DFT results

monoclinic hafnium oxide, defect pair of an interstitial hydrogen atom and an aluminum atom occupying a hafnium lattice site, charge +1, spin 1/2, about C1 symmetry, nucleus: Hf with 7 O at 2.02 to 2.25 Å, 2.2 Å from the atom with the most spin
functional: HSE06
remark: a lower, rearranged state exists; the isotropic part lacks core polarization
¹⁷⁷Hf A-tensor eigenvalue of smallest magnitude: -12.0 MHz
intermediate-magnitude principal value of the ¹⁷⁷Hf hyperfine tensor: -13.6 MHz
principal component of A(¹⁷⁷Hf) with the largest absolute value: -14.7 MHz